Simulation summary

Within r²SCAN, cubic CrLiO₂ in Fd3̄m, #227 is found to have a spin-phonon shift at Γ of 72 cm⁻¹ and a lowest optical vibration at Γ in either order of 214 cm⁻¹.
monoclinic Fe₂O₃ in P2₁/c, #14 was studied in r2SCAN+U, where its spin-phonon shift at Γ equals 46 cm⁻¹ and its lowest optical vibration at Γ in either order equals 91 cm⁻¹.